First-principles data

Fe2 Os1 Te6 (space group P-31m) by r²SCAN => net magnetic moment μ 0.0 μB/atom
ordered GaSe0.5S0.5 (space group P2/m) by r²SCAN+rVV10 => net magnetic moment μ 0.0 μB/atom